vanadium zirconium niobium silicide VZr<sub>2</sub>NbSi<sub>4</sub> (space group Pmm2) by DFT (PBEsol) → density of states within about 0.2 eV of the Fermi level 0.650 states/eV per atom
Pt<sub>4</sub>GeSi<sub>3</sub> (space group Pm), ε_[010] = +1%, uniaxial by r2SCAN meta-GGA → density of states within about 0.2 eV of the Fermi level 0.214 states/eV per atom
MoVTe4 (space group P-6m2) by DFT (PBE) → density of states within about 0.2 eV of the Fermi level 0.193 states/eV per atom, spin polarisation near the Fermi level -33.70 %, largest spin moment on one atom 1.259 μB
YCI, sheet, +1.5% uniaxial strain along a shortest lattice vector by DFT-LDA → density of states within about 0.2 eV of the Fermi level 0.265 states/eV per atom